First-principles data

PBEsol on r²SCAN geometries predicts that magnesium on a boron site at a coherent twin boundary (CTB) on (111) in boron nitride (No. 216) (a rotation twin, charge -1) (remark: not checked against measurements) has a segregation energy (on the site nearest the fault plane, negative if bound, from the side of the polar fault on which the guest's energy is lower) of -0.123 eV and a segregation energy (on the lowest site near the fault, negative if bound, from the side of the polar fault on which the guest's energy is lower) of -0.321 eV. PBEsol on r²SCAN geometries predicts that F in an interstitial site at the coherent twin boundary with (111) twin plane in rhodium metal (No. 225) (remark: not checked against measurements) has a segregation energy (on the lowest site in the fault, negative if bound) of -0.021 eV. r²SCAN (VASP) gives Al on Si's site at the triple Shockley stacking fault (5,3) on (0001) in SiC (P63mc) (4H polytype, Zhdanov numbers counted towards the Si face, charge -1) (remark: not checked against measurements; uncertain by about 0.01 eV from the potential step across the fault) a segregation energy (on the site nearest the fault plane, negative if bound, from the bulk's hexagonal site, from the side of the polar fault on which the guest's energy is lower) of 0.134 eV and a segregation energy (on the lowest site near the fault, negative if bound, from the bulk's hexagonal site, from the side of the polar fault on which the guest's energy is lower) of 0.067 eV. RPBE on r²SCAN geometries predicts that P substituting for Cu at the unstable stacking fault for 1/2[1-10] slip on (110) in copper (No. 225) (remark: not checked against measurements) has a segregation energy (on the site nearest the fault plane, negative if bound) of -0.611 eV. HSE06 on r²SCAN geometries (VASP) gives Si_Sb at the (111) intrinsic stacking fault in indium antimonide (No. 216) (charge -1) (remark: not checked against measurements; uncertain by about 0.005 eV from the potential step across the fault) a segregation energy (on the site nearest the fault plane, negative if bound, from the side of the polar fault on which the guest's energy is lower) of 0.036 eV and a segregation energy (on the lowest site near the fault, negative if bound, from the side of the polar fault on which the guest's energy is lower) of 0.010 eV. BEEF-vdW on rescaled rev-vdW-DF2 geometries predicts that Si-terminated C54-TiSi2(111) with one Ti atom 1.0 Å below the surface replaced by C (axes a < b < c, C relaxes off the site) (remark: the same calculation in rev-vdW-DF2 missed its lab check on pure metals; the clean surface is partly reconstructed; reference state: metastable, as a structure with a displaced host atom lies lower) has a segregation energy (from the like site 4.7 Å deep, negative if this site is favored) of -2.09 eV. rev-vdW-DF2 predicts that the C_Co defect 0.1 Å beneath the Co/Si-terminated (100) surface of CoSi (C relaxes off the site) (remark: this method missed its lab check on pure metals; reference state: run without spin, though it may be magnetic) has a segregation energy (from the like site 4.3 Å deep, negative if this site is favored) of -2.07 eV. RPBE on r²SCAN geometries predicts that molybdenum on a niobium site at a coherent twin boundary (CTB) on (112) in niobium (No. 229) (after sliding sideways from the ideal structure) (remark: not checked against measurements) has a segregation energy (on the site nearest the fault plane, negative if bound) of 0.150 eV and a segregation energy (on the lowest site near the fault, negative if bound) of 0.029 eV. r²SCAN (VASP) predicts that Pb on Si's site at the extrinsic stacking fault on (111) in Si (Fd-3m) (charge 0) (remark: not checked against measurements) has a segregation energy (on the site nearest the fault plane, negative if bound) of -0.007 eV, a segregation energy (on the lowest site near the fault, negative if bound) of -0.076 eV and a change in the fault energy per 1% of sites (estimated for a dilute random solution) of -1.2 mJ/m². r2SCAN predicts that gallium on the aluminum sublattice at an SISF on (111) in scandium trialuminide (No. 221) (with a shift of 1/3[-1-12]) (remark: not checked against measurements) has a segregation energy (on the site nearest the fault plane, negative if bound) of -0.012 eV and a change in the fault energy per 1% of sites (estimated for a dilute random solution) of 0.6 mJ/m². HSE06 on r²SCAN geometries gives O substituting for N at an IDB*-type inversion domain boundary on (10-10) in aluminum nitride (No. 186) (charge +1) (remark: not checked against measurements) a segregation energy (on the site nearest the fault plane, negative if bound) of -0.137 eV. r2SCAN gives Zr_Al at the (111) intrinsic stacking fault in aluminum arsenide (No. 216) (charge +1) (remark: not checked against measurements) a segregation energy (on the site nearest the fault plane, negative if bound, from the side of the polar fault on which the guest's energy is lower) of -0.080 eV. r2SCAN predicts that Mg substituting for Ga at an IDB*-type inversion domain boundary on (10-10) in gallium nitride (No. 186) (charge -1) (remark: not checked against measurements) has a segregation energy (on the site nearest the fault plane, negative if bound) of -0.095 eV. PBEsol on rescaled r²SCAN geometries (VASP) gives Pb on Ge's site at the I3 (T2) stacking fault on (0001) in Ge (P63/mmc) (charge 0) (remark: not checked against measurements) a segregation energy (on the site nearest the fault plane, negative if bound) of -0.002 eV. r²SCAN (VASP) predicts that beryllium on a gallium site at an antiphase domain boundary lying on (110) in gallium phosphide (No. 216) (after sliding sideways from the ideal structure, charge -1) (remark: not checked against measurements) has a segregation energy (on the site nearest the fault plane, negative if bound) of 0.302 eV and a segregation energy (on the lowest site near the fault, negative if bound) of -0.006 eV. r²SCAN (VASP) gives As vacancy at an intrinsic stacking fault on the (111) plane of gallium arsenide (No. 216) (charge +1) (remark: not checked against measurements; uncertain by about 0.005 eV from the potential step across the fault) a segregation energy (on the site nearest the fault plane, negative if bound, from the side of the polar fault on which the guest's energy is lower) of -0.088 eV. RPBE on r²SCAN geometries predicts that substitutional Cr on the Al site at the [001](110) unstable stacking fault in ruthenium aluminide (No. 221) (remark: not checked against measurements; the reference site may not be converged; the guest's magnetic state differs between sites; the straight path's top, though a path that relaxes sideways is lower) has a segregation energy (on the site nearest the fault plane, negative if bound) of 0.206 eV and a segregation energy (on the lowest site near the fault, negative if bound) of 0.001 eV. HSE06 on r²SCAN geometries predicts that Mn on Ga's site at the coherent twin boundary on (111) in GaSb (F-43m) (a rotation twin, charge -1) (remark: not checked against measurements) has a segregation energy (on the site nearest the fault plane, negative if bound, from the side of the polar fault on which the guest's energy is lower) of -0.011 eV. r2SCAN gives scandium on a ruthenium site at a coherent twin boundary (CTB) on (10-11) in ruthenium (No. 194) (remark: not checked against measurements; the reference site may not be converged) a segregation energy (on the tighter site in the fault plane, negative if bound) of 0.123 eV and a segregation energy (on the lowest site near the fault, negative if bound) of -0.455 eV. RPBE on rescaled r²SCAN geometries (VASP) gives interstitial N at the intrinsic stacking fault on (111) in Au (Fm-3m) (remark: not checked against measurements) a segregation energy (on the lowest site in the fault, negative if bound) of -0.044 eV. r2SCAN gives palladium on a molybdenum site at a coherent twin boundary (CTB) on (112) in molybdenum (No. 229) (remark: not checked against measurements) a segregation energy (on the site nearest the fault plane, negative if bound) of -0.464 eV and a segregation energy (on the lowest site near the fault, negative if bound) of -0.548 eV. RPBE on r²SCAN geometries predicts that Si on Ir's site at the intrinsic stacking fault on (111) in Ir (Fm-3m) (remark: not checked against measurements) has a segregation energy (on the site nearest the fault plane, negative if bound) of -0.233 eV. RPBE on rescaled rev-vdW-DF2 geometries gives a substitutional W atom in the top layer of Pt(111) (remark: the same calculation in rev-vdW-DF2 missed its lab check on pure metals; reference state: run without spin, though it may be magnetic) a segregation energy (from the like site 4.6 Å deep, negative if this site is favored) of 1.13 eV. HSE06 on r²SCAN geometries gives I_Se at the (111) intrinsic stacking fault in zinc selenide (No. 216) (charge +1) (remark: not checked against measurements) a segregation energy (on the site nearest the fault plane, negative if bound, from the side of the polar fault on which the guest's energy is lower) of -0.006 eV and a segregation energy (on the lowest site near the fault, negative if bound, from the side of the polar fault on which the guest's energy is lower) of -0.012 eV.